At the PBEsol level, an atomically thin sheet of PdV2Te6 shows a work function of 4.79 eV.
At the PET-OMAD-S (machine-learned potential) level, a (110) slab of tetragonal Pd2AuCu3 [P4/mmm] (8.6 Å thick) shows a surface formation energy of 1.44 J m-2.
According to r2SCAN, a (010) slab of orthorhombic NbW2Mo [Immm] (6.7 Å thick) has an average distance from each atom to its closest neighbor of 2.709 Å, an extent of the slab's atomic coordinates along the surface normal of 4.543 Å and a minimum interatomic distance of 2.671 Å.
According to PBEsol, neutral antisite gold on the rhodium sublattice (11-fold site) in rhombohedral Ti3Rh4Au [R-3m] (supercell size: 32 atoms) has a density of electronic states g(E) within roughly 0.4 eV on either side of the Fermi level of 0.797 states/eV per atom.
At the rVV10 level, Se substituting for I (next to 1 Ca and 2 Cd) in CaCdI4 [C2/m] (1 in 24) shows a substitution energy E_sub of 2.02 eV.
According to PBEsol, tetragonal Fe7Pt6Pd [P4/mmm] has a density of electronic states g(E) within roughly 0.4 eV on either side of the Fermi level of 0.768 states/eV per atom, a spin polarization ratio near the Fermi energy of -34.18 %, a G_H of 107.3 GPa, a Hill Young's modulus E_H of 277.7 GPa, a second-order elastic constant C11 of 418.8 GPa and a second-order elastic constant C12 of 86.82 GPa.
At the LDA level, rhombohedral Mg2Zn3STe4 [R3m] shows a second-order elastic constant C13 of 32.79 GPa, a second-order elastic constant C33 of 84.43 GPa, a second-order elastic constant C44 of 15.82 GPa, a polycrystalline Poisson's ratio ν (Hill average) of 0.334, a longitudinal wave speed c_L in a polycrystal of 4.024 km/s and a transverse wave speed c_T in a polycrystalline solid of 2.009 km/s.
At the PBEsol level, a (100) slab of orthorhombic Cd2Zn3S3Se2 [Imm2] (7.9 Å thick) shows an E_vac − E_VBM of 5.80 eV.